DFT results

Crystal	Case	Theory	Remark	Minimum H-Mo distance between adsorbate H and surface Mo [Å]
SiH3(NiPr2) adsorbed on Mo(110)-(2×1)-O with 0.5 ML O in threefold hollows	coverage 0.89 per nm², intact	vdW-DF2	at best metastable, as a reacted form is lower in r2SCAN+rVV10	2.05